First-principles data

The (0001) face of gold indium antimonide Au$_{3}$In$_{3}$Sb (R-3, no. 148) (11.2 Å thick film) was studied in DFT-r2SCAN, where its average nearest-neighbour interatomic distance equals 2.802 Å, its vertical distance between the film's topmost and bottommost nuclei equals 9.158 Å and its shortest interatomic distance equals 2.776 Å. Within DFT-r2SCAN, the (010) surface of V5Si (Cmmm) (6.1 Å film) is found to have an average nearest-neighbour interatomic distance of 2.517 Å, a vertical distance between the film's topmost and bottommost nuclei of 4.066 Å and a shortest interatomic distance of 2.471 Å. Within DFT-r2SCAN, the (110) surface of HfTiNbPd (P4mm) (11.5 Å film) is found to have an average nearest-neighbour interatomic distance of 2.723 Å, a vertical distance between the film's topmost and bottommost nuclei of 9.354 Å and a shortest interatomic distance of 2.644 Å. Within DFT-HSE06, the (110) face of LaCN$_{2}$F (P2$_{1}$/m, no. 11) (9.4 Å thick film) is found to have an average nearest-neighbour interatomic distance of 1.681 Å, a vertical distance between the film's topmost and bottommost nuclei of 8.907 Å and a shortest interatomic distance of 1.209 Å.